Crystal; System; Functional; Remark; Result
the reaction SiHF* → SiF* + H* on Rh(211); -; rev-vdW-DF2; this method missed its lab check; transition-state energy relative to the adsorbed reactant 0.13 eV
SiF₃CH₃(a) → CH₃(a) + SiF₃(a) at the Si-terminated NiSi₂(111) surface; -; r2SCAN+rVV10//rev-vdW-DF2; the same calculation in rev-vdW-DF2 missed its lab check; "transition-state energy relative to the adsorbed reactant 1.83 eV; transition-state level on the energy profile, with the gas-phase reactant as zero 1.52 eV"
elementary step CCCCC* → CCCC* + C* on IrAl(110) with mixed Al/Ir termination; -; r2SCAN+rVV10//rev-vdW-DF2; the same calculation in rev-vdW-DF2 missed its lab check; transition-state energy relative to the adsorbed reactant 2.14 eV
the reaction MoN* → Mo* + N* on Mo/N-terminated β-Mo2N(001); -; RPBE//rev-vdW-DF2; "the saddle has no imaginary mode on a rigid slab; the barrier may be too low, as DFT didn't follow the whole path"; transition-state energy relative to the adsorbed reactant 1.15 eV
reaction Ru(dmbd)(CO)3* → Ru(dmbd)(CO)2* + CO* on Ru(0001) precovered with 1.3 dmbd per nm²; 1.59 nm² cell, dmbd: 2,3-dimethylbutadiene; r2SCAN+rVV10//rev-vdW-DF2; "the same calculation in rev-vdW-DF2 missed its lab check on clean surfaces' barriers; a ligand is bound by another atom than usual"; transition-state energy relative to the adsorbed reactant 0.21 eV
CH₂CHCH₂(ads) → CH₂CCH₂(ads) + H(ads) on Si-terminated IrSi(011) (axes b < a < c); -; r2SCAN+rVV10//rev-vdW-DF2; the same calculation in rev-vdW-DF2 missed its lab check; transition-state energy relative to the adsorbed reactant 1.35 eV
reaction CN* → C* + N* on Ir(111) precovered with 7.8 CH per nm²; slab area 1.03 × 10⁻¹⁴ cm² per cell; RPBE//rev-vdW-DF2; the barrier may be too high, as the path starts above the reactants' lowest state; "transition-state energy relative to the adsorbed reactant 3.40 eV; activation barrier for the back reaction starting from separately adsorbed products 1.93 eV; coverage-induced shift of the transition-state energy from its clean-surface value, both relative to the gas phase 1.58 eV"
H₂(ads) → 2 H(ads) on Mo(321) with 16.2 preadsorbed Si atoms per nm²; slab area 1.11 × 10⁻¹⁴ cm² per cell; optB88-vdW//rev-vdW-DF2; the same calculation in rev-vdW-DF2 missed its lab check on clean surfaces' barriers; "transition-state energy relative to the adsorbed reactant 0.75 eV; activation barrier for the back reaction starting from separately adsorbed products 1.02 eV; transition-state level on the energy profile, with the gas-phase reactant as zero 0.66 eV"